Computed values

* GaH2Br5 (space group P1): DD-r²SCANH with spin-orbit coupling offset of the lowest direct gap above the band gap computed with DD-r²SCANH 0.00 eV
* LaAgSI2 (space group R-3m): HSE06 hybrid DFT computed band gap 3.13 eV
* Zn3AsI3 (space group Pm): r²SCAN+rVV10 total magnetic moment per atom 0.00 μ_B/atom
* SrYRu3Si3 (space group P4/nmm): r2SCAN meta-GGA total magnetic moment per atom 0.00 μ_B/atom
* NaFeAs (space group No. 129): r²SCAN+rVV10 calculated density 4.58 g/cm3, energy relative to competing phases -54 meV/atom, atomization energy per atom 3.43 eV/atom
* KNiTe (space group No. 129): r²SCAN+rVV10 computed band gap 0.00 eV
* La2PtSi2 (space group No. 12): DFT (PBEsol) heat of formation -0.99 eV/atom
* Fe2CoP (space group No. 82): DFT (PBE) average volume per atom 11.1 Å3/atom